non-crystalline Al2O3 with 7.2 surface OH groups per square nanometer, H2O adsorbed on a full inhibitor layer of acetic acid (bound by AcOH + OH* → C2H3O2* + H2O; 5.4 per nm²), 1.11 nm² surface unit cell by r2SCAN+rVV10 (remark: one patch of a glass that a learned potential made; the slab has a lower form) -> change in the cell's dipole moment on adsorption (positive if its positive end points outward) -0.24 e Å, zero-point correction to the adsorption energy 0.12 eV, harmonic entropy of adsorption (250 °C, 1 bar) -169 J/(mol K)
SiOCH, modeled as methylated amorphous SiO2 with 2.8 Si-CH3 and 1.4 OH per nm², bis(cyclopentadienyl)dimethylhafnium adsorbed, 1.45 nm² surface unit cell by r2SCAN+rVV10 (remark: one patch of a glass that a learned potential made; the slab may have a lower form) -> change in the cell's dipole moment on adsorption (positive if its positive end points outward) -0.09 e Å, zero-point correction to the adsorption energy 0.04 eV, harmonic entropy of adsorption (250 °C, 1 bar) -193 J/(mol K)
amorphous Si3N4 surface with 4.3 NH2 nm⁻² and 4.3 NH nm⁻², trimethoxy(phenyl)silane adsorbed, 1.16 nm² surface unit cell by r2SCAN+rVV10 (remark: one patch of a glass that a learned potential made; the reference surface relaxed to a lower form; the slab has a lower form) -> change in the cell's dipole moment on adsorption (positive if its positive end points outward) 0.14 e Å, zero-point correction to the adsorption energy 0.03 eV, harmonic entropy of adsorption (250 °C, 1 bar) -201 J/(mol K)
clean W(110), H2 adsorbed on a full inhibitor layer of trimethoxy(propyl)silane (bound by Si(nPr)(OMe)3 → SiC5H13O2* + CH2O* + ½ H2; 2.0 per nm²), 1.48 nm² surface unit cell by r2SCAN+rVV10 (remark: the reference surface relaxed to a lower form) -> change in the cell's dipole moment on adsorption (positive if its positive end points outward) 0.00 e Å, change in work function on adsorption 0.00 eV, zero-point correction to the adsorption energy 0.03 eV, harmonic entropy of adsorption (250 °C, 1 bar) -50 J/(mol K)
clean TiN (100) facet, H2 adsorbed on a full inhibitor layer of pyridine (bound by pyridine → C5H4N* + ½ H2; 4.5 per nm²), 1.78 nm² surface unit cell by r2SCAN+rVV10 -> change in the cell's dipole moment on adsorption (positive if its positive end points outward) 0.01 e Å, change in work function on adsorption -0.01 eV, zero-point correction to the adsorption energy 0.13 eV, harmonic entropy of adsorption (250 °C, 1 bar) -110 J/(mol K)